{"formula": "Sn2GeSeTe2", "sg": "P3m1", "case": "(11-20) slab, 8.7 Å thick film", "xc": "HSEsol", "computed smallest direct gap [eV]": 1.154}
{"formula": "Zr2Sn2S3Se5", "sg": "P1", "case": "P_Se center (site 4 of 5), 1/10 substitution", "xc": "PBE+D3(BJ)", "substitution energy [eV]": 1.76}
{"formula": "GeSb2Te4", "sg": "R3m", "xc": "rev-vdW-DF2", "volume [Å³/atom]": 31.2}
{"formula": "Ba4HfZrPb2O12", "sg": "I4/mmm", "xc": "GGA-PBEsol", "density [g/cm³]": 7.843, "mean distance to the nearest neighbour [Å]": 2.265, "lattice constant a [Å]": 5.983, "lattice constant c [Å]": 16.86, "mean distance from Zr to its 6 nearest neighbours [Å]": 2.104, "mean distance from Hf to its 6 nearest neighbours [Å]": 2.084}
{"formula": "Zr5Al2C3", "sg": "R-3m", "xc": "PET-OMAD-S (machine-learned potential)", "shear modulus (Hill average) [GPa]": 83.28, "Young's modulus (Hill average) [GPa]": 204.1, "elastic constant C11 [GPa]": 250.7, "elastic constant C12 [GPa]": 75.50, "elastic constant C13 [GPa]": 67.85, "elastic constant C33 [GPa]": 199.2}
{"formula": "Hf3Ta3BC5", "sg": "P1", "case": "O_C center (site 1 of 5), 1/15 substitution", "xc": "GGA-PBE", "density of states within about 0.4 eV of the Fermi level [states/eV per atom]": 0.255}
{"formula": "KZn2Ga2", "sg": "P4/nmm", "case": "(100) slab, 4.4 Å thick film", "xc": "GGA-PBE", "work function [eV]": 2.86}
{"formula": "4H-SiC", "sg": "P63mc", "case": "(10-10) surface, 5.3 Å film, hydrogen-capped", "xc": "GGA-PBEsol", "electron affinity [eV]": 2.05}
{"formula": "rocksalt common salt", "case": "V_Cl^{0} center, supercell size: 54 atoms, chemical potential limit: Cl-rich", "xc": "GGA-PBEsol", "formation energy [eV]": 4.44}
{"formula": "Ni7Ag", "sg": "Fm-3m", "xc": "r²SCAN", "lattice constant a [Å]": 7.145}
{"formula": "In3Ga2P4As", "sg": "R3m", "xc": "GGA-PBE", "volume [Å³/atom]": 24.8}
{"formula": "Ti3PtSi4", "sg": "Pm", "case": "Al_Si center (site 2 of 4), with 6.25% aluminum", "xc": "GGA-PBE", "density of states within about 0.4 eV of the Fermi level [states/eV per atom]": 0.586}